Computed values

neutral Ca atom interacting with a neutral Se atom in vacuum, lowest potential curve found, separated-atom asymptote set to zero
functional: scalar-relativistic MP2
remark: not checked against measurements
interatomic potential at 0.4 Å: 2419.0 eV
interatomic potential at 0.45 Å: 1732.0 eV
interatomic potential at 0.5 Å: 1243.2 eV
interatomic potential at 0.6 Å: 693.8 eV
interatomic potential at 0.7 Å: 425.5 eV
interatomic potential at 0.8 Å: 275.7 eV

neutral S atom interacting with a neutral Au atom in vacuum, lowest potential curve found, separated-atom asymptote set to zero
functional: scalar-relativistic Hartree-Fock
remark: not checked against measurements
interatomic potential at 0.7 Å: 594.4 eV
interatomic potential at 0.8 Å: 361.3 eV
interatomic potential at 0.9 Å: 220.7 eV
interatomic potential at 1 Å: 136.6 eV
interatomic potential at 1.1 Å: 85.58 eV
interatomic potential at 1.2 Å: 54.29 eV

neutral He atom interacting with a neutral Pb atom in vacuum, lowest potential curve found, separated-atom asymptote set to zero
functional: scalar-relativistic ωB97M-V
remark: not checked against measurements; lacks spin-orbit coupling, which matters here
interatomic potential at 2 Å: 0.489 eV
interatomic potential at 2.2 Å: 0.197 eV
interatomic potential at 2.4 Å: 0.066 eV
interatomic potential at 2.6 Å: 0.012 eV

neutral Se atom interacting with a neutral Au atom in vacuum, lowest potential curve found, separated-atom asymptote set to zero
functional: scalar-relativistic ωB97M-V
remark: not checked against measurements
interatomic potential at 1.4 Å: 32.40 eV
interatomic potential at 1.5 Å: 19.42 eV
interatomic potential at 1.6 Å: 11.05 eV
interatomic potential at 1.8 Å: 2.260 eV
interatomic potential at 2 Å: -1.137 eV
interatomic potential at 2.2 Å: -2.202 eV

neutral Be atom interacting with a neutral Cs atom in vacuum, lowest potential curve found, separated-atom asymptote set to zero
functional: scalar-relativistic MP2
remark: not checked against measurements
interatomic potential at 2.6 Å: 0.898 eV
interatomic potential at 2.8 Å: 0.611 eV
interatomic potential at 3 Å: 0.430 eV
interatomic potential at 3.25 Å: 0.196 eV

neutral Mo atom interacting with a neutral Hg atom in vacuum, lowest potential curve found, separated-atom asymptote set to zero
functional: scalar-relativistic r²SCAN
remark: not checked against measurements
interatomic potential at 0.9 Å: 440.0 eV
interatomic potential at 1 Å: 273.7 eV
interatomic potential at 1.1 Å: 174.8 eV
interatomic potential at 1.2 Å: 114.4 eV
interatomic potential at 1.3 Å: 76.35 eV
interatomic potential at 1.4 Å: 51.68 eV

an isolated pair of neutral Ne and Ge atoms, lowest electronic state found, relative to the separate atoms
functional: scalar-relativistic MP2
remark: not checked against measurements
interatomic potential at 0.45 Å: 876.9 eV
interatomic potential at 0.5 Å: 645.6 eV
interatomic potential at 0.6 Å: 373.7 eV
interatomic potential at 0.8 Å: 138.2 eV
interatomic potential at 0.9 Å: 82.33 eV
interatomic potential at 1 Å: 49.33 eV

neutral C atom interacting with a neutral Pb atom in vacuum, lowest potential curve found, separated-atom asymptote set to zero
functional: scalar-relativistic r²SCAN
remark: not checked against measurements; lacks spin-orbit coupling, which matters here
interatomic potential at 1.4 Å: 7.064 eV
interatomic potential at 1.5 Å: 3.168 eV
interatomic potential at 1.6 Å: 0.781 eV
interatomic potential at 1.8 Å: -2.011 eV
interatomic potential at 2 Å: -2.926 eV

an isolated pair of neutral Ca and As atoms, lowest electronic state found, relative to the separate atoms
functional: scalar-relativistic Hartree-Fock
remark: not checked against measurements
interatomic potential at 1.1 Å: 79.92 eV
interatomic potential at 1.2 Å: 53.54 eV
interatomic potential at 1.3 Å: 36.42 eV
interatomic potential at 1.4 Å: 25.31 eV
interatomic potential at 1.5 Å: 18.00 eV
interatomic potential at 1.6 Å: 13.05 eV

an isolated pair of neutral Cu and Pd atoms, lowest electronic state found, relative to the separate atoms
functional: scalar-relativistic LDA
remark: not checked against measurements
interatomic potential at 0.3 Å: 8397.2 eV
interatomic potential at 0.35 Å: 5637.1 eV
interatomic potential at 0.4 Å: 3905.0 eV
interatomic potential at 0.45 Å: 2804.9 eV
interatomic potential at 0.5 Å: 2043.3 eV
interatomic potential at 0.6 Å: 1061.7 eV

an isolated pair of neutral B and Br atoms, lowest electronic state found, relative to the separate atoms
functional: scalar-relativistic MP2
remark: not checked against measurements
interatomic potential at 0.4 Å: 756.5 eV
interatomic potential at 0.45 Å: 545.7 eV
interatomic potential at 0.5 Å: 401.6 eV
interatomic potential at 0.6 Å: 231.6 eV
interatomic potential at 0.7 Å: 143.1 eV
interatomic potential at 0.8 Å: 91.10 eV

homonuclear pair of neutral yttrium atoms in isolation, lowest potential curve found, separated-atom asymptote set to zero
functional: scalar-relativistic r²SCAN
remark: not checked against measurements
interatomic potential at 2.2 Å: 0.178 eV
interatomic potential at 2.4 Å: -0.655 eV
interatomic potential at 2.6 Å: -1.098 eV

an isolated pair of neutral Be and Ag atoms, lowest electronic state found, relative to the separate atoms
functional: scalar-relativistic LDA
remark: not checked against measurements
interatomic potential at 0.125 Å: 8634.0 eV
interatomic potential at 0.15 Å: 6264.3 eV
interatomic potential at 0.2 Å: 3704.2 eV
interatomic potential at 0.25 Å: 2380.4 eV
interatomic potential at 0.3 Å: 1577.1 eV
interatomic potential at 0.35 Å: 1074.5 eV

neutral Ne atom interacting with a neutral Sr atom in vacuum, lowest potential curve found, separated-atom asymptote set to zero
functional: scalar-relativistic ωB97M-V
remark: not checked against measurements
interatomic potential at 1.1 Å: 47.17 eV
interatomic potential at 1.2 Å: 32.66 eV
interatomic potential at 1.3 Å: 22.59 eV
interatomic potential at 1.4 Å: 15.49 eV
interatomic potential at 1.5 Å: 10.53 eV
interatomic potential at 1.6 Å: 7.117 eV

neutral N atom interacting with a neutral Xe atom in vacuum, lowest potential curve found, separated-atom asymptote set to zero
functional: scalar-relativistic Hartree-Fock
remark: not checked against measurements
interatomic potential at 3 Å: 0.239 eV
interatomic potential at 3.25 Å: 0.111 eV

neutral Al atom interacting with a neutral Zn atom in vacuum, lowest potential curve found, separated-atom asymptote set to zero
functional: scalar-relativistic LDA
remark: not checked against measurements
interatomic potential at 1.8 Å: 1.953 eV
interatomic potential at 2 Å: 0.313 eV
interatomic potential at 2.2 Å: -0.420 eV
interatomic potential at 2.4 Å: -0.686 eV

an isolated pair of neutral Y and Cd atoms, lowest electronic state found, relative to the separate atoms
functional: scalar-relativistic Hartree-Fock
remark: not checked against measurements
interatomic potential at 0.3 Å: 11050.7 eV
interatomic potential at 0.35 Å: 7576.9 eV
interatomic potential at 0.4 Å: 5296.6 eV
interatomic potential at 0.45 Å: 3741.8 eV
interatomic potential at 0.5 Å: 2730.5 eV
interatomic potential at 0.6 Å: 1568.5 eV

neutral Ca atom interacting with a neutral Re atom in vacuum, lowest potential curve found, separated-atom asymptote set to zero
functional: scalar-relativistic Hartree-Fock
remark: not checked against measurements; lacks spin-orbit coupling, which matters here
interatomic potential at 1.6 Å: 14.19 eV
interatomic potential at 1.8 Å: 7.886 eV
interatomic potential at 2 Å: 5.094 eV
interatomic potential at 2.2 Å: 3.466 eV
interatomic potential at 2.4 Å: 2.186 eV

neutral N atom interacting with a neutral Sc atom in vacuum, lowest potential curve found, separated-atom asymptote set to zero
functional: scalar-relativistic ωB97M-V
remark: not checked against measurements
interatomic potential at 0.1 Å: 10775.9 eV
interatomic potential at 0.125 Å: 7561.4 eV
interatomic potential at 0.15 Å: 5571.3 eV
interatomic potential at 0.2 Å: 3275.6 eV
interatomic potential at 0.25 Å: 2053.3 eV
interatomic potential at 0.3 Å: 1357.8 eV

neutral Mg atom interacting with a neutral Cl atom in vacuum, lowest potential curve found, separated-atom asymptote set to zero
functional: scalar-relativistic LDA
remark: not checked against measurements
interatomic potential at 1.5 Å: 4.557 eV
interatomic potential at 1.6 Å: 1.318 eV
interatomic potential at 1.8 Å: -2.175 eV
interatomic potential at 2 Å: -3.463 eV

neutral Sn atom interacting with a neutral Hg atom in vacuum, lowest potential curve found, separated-atom asymptote set to zero
functional: scalar-relativistic Hartree-Fock
remark: not checked against measurements
interatomic potential at 0.9 Å: 533.7 eV
interatomic potential at 1 Å: 342.0 eV
interatomic potential at 1.1 Å: 224.5 eV
interatomic potential at 1.2 Å: 147.8 eV
interatomic potential at 1.3 Å: 96.62 eV
interatomic potential at 1.4 Å: 63.15 eV

neutral Cd atom interacting with a neutral Sb atom in vacuum, lowest potential curve found, separated-atom asymptote set to zero
functional: scalar-relativistic Hartree-Fock
remark: not checked against measurements
interatomic potential at 2.4 Å: 1.217 eV
interatomic potential at 2.6 Å: 0.523 eV
interatomic potential at 2.8 Å: 0.246 eV

neutral Ar atom interacting with a neutral Lu atom in vacuum, lowest potential curve found, separated-atom asymptote set to zero
functional: scalar-relativistic CCSD(T)
remark: not checked against measurements
interatomic potential at 1 Å: 139.1 eV
interatomic potential at 1.1 Å: 93.15 eV
interatomic potential at 1.2 Å: 63.50 eV
interatomic potential at 1.3 Å: 43.89 eV
interatomic potential at 1.4 Å: 30.73 eV
interatomic potential at 1.5 Å: 21.59 eV

neutral Al atom interacting with a neutral Se atom in vacuum, lowest potential curve found, separated-atom asymptote set to zero
functional: scalar-relativistic LDA
remark: not checked against measurements; the basis may hold a barely bound electron too tightly
interatomic potential at 0.6 Å: 515.1 eV

an isolated pair of neutral Cu and Re atoms, lowest electronic state found, relative to the separate atoms
functional: scalar-relativistic ωB97M-V
remark: not checked against measurements; lacks spin-orbit coupling, which matters here
interatomic potential at 1.6 Å: 9.436 eV
interatomic potential at 1.8 Å: 3.221 eV
interatomic potential at 2 Å: 0.545 eV
interatomic potential at 2.2 Å: -0.539 eV

neutral Y atom interacting with a neutral W atom in vacuum, lowest potential curve found, separated-atom asymptote set to zero
functional: scalar-relativistic MP2
remark: not checked against measurements; lacks spin-orbit coupling, which matters here; far from CCSD(T), as second order isn't enough
interatomic potential at 1.5 Å: 17.27 eV
interatomic potential at 1.6 Å: 8.842 eV

neutral Zn atom interacting with a neutral Pb atom in vacuum, lowest potential curve found, separated-atom asymptote set to zero
functional: scalar-relativistic CCSD(T)
remark: not checked against measurements; lacks spin-orbit coupling, which matters here
interatomic potential at 1.8 Å: 5.751 eV
interatomic potential at 2 Å: 2.014 eV
interatomic potential at 2.2 Å: 0.391 eV
interatomic potential at 2.4 Å: -0.265 eV

neutral Cl atom interacting with a neutral Sn atom in vacuum, lowest potential curve found, separated-atom asymptote set to zero
functional: scalar-relativistic ωB97M-V
remark: not checked against measurements
interatomic potential at 1.2 Å: 61.45 eV
interatomic potential at 1.3 Å: 40.69 eV
interatomic potential at 1.4 Å: 26.11 eV
interatomic potential at 1.5 Å: 15.91 eV
interatomic potential at 1.6 Å: 8.867 eV
interatomic potential at 1.8 Å: 0.888 eV

an isolated pair of neutral S and Mo atoms, lowest electronic state found, relative to the separate atoms
functional: scalar-relativistic Hartree-Fock
remark: not checked against measurements
interatomic potential at 0.5 Å: 1251.6 eV
interatomic potential at 0.6 Å: 722.3 eV
interatomic potential at 0.7 Å: 447.2 eV
interatomic potential at 0.8 Å: 285.0 eV
interatomic potential at 0.9 Å: 182.1 eV
interatomic potential at 1 Å: 116.6 eV

neutral K atom interacting with a neutral Sr atom in vacuum, lowest potential curve found, separated-atom asymptote set to zero
functional: scalar-relativistic CCSD(T)
remark: not checked against measurements
interatomic potential at 2.6 Å: 2.135 eV
interatomic potential at 2.8 Å: 1.498 eV
interatomic potential at 3 Å: 1.010 eV
interatomic potential at 3.25 Å: 0.527 eV
interatomic potential at 3.5 Å: 0.214 eV
interatomic potential at 3.75 Å: 0.038 eV

neutral Ru atom interacting with a neutral Cd atom in vacuum, lowest potential curve found, separated-atom asymptote set to zero
functional: scalar-relativistic PBE0
remark: not checked against measurements
interatomic potential at 2.4 Å: -0.065 eV
interatomic potential at 2.6 Å: -0.382 eV

neutral As atom interacting with a neutral Pt atom in vacuum, lowest potential curve found, separated-atom asymptote set to zero
functional: scalar-relativistic ωB97M-V
remark: not checked against measurements
interatomic potential at 0.8 Å: 532.4 eV
interatomic potential at 0.9 Å: 327.6 eV
interatomic potential at 1 Å: 204.5 eV